Calculated properties

I adsorbed on clean Si(111)-2×2 (adatom and rest-atom structure), 2.6 atoms/nm² (1.53 nm² cell) was studied in r2SCAN+rVV10 (remark: a rebuilt layer, which a real surface needn't reach), where its mean Bader charge (added I bonded to 1 Si) equals -0.53 e and its mean I-Si bond length (added I bonded to 1 Si) equals 2.477 Å.
grain-boundary B in fcc Cu (Σ7 twist, (111) plane) (one solute atom per 1.16 nm²) was studied in RPBE (remark: only its sign in r2SCAN was checked against measurements), where its Rice-Wang change in the work of separation per solute atom (negative if embrittling) (solute at its most stable site on either fracture surface) equals 0.28 eV.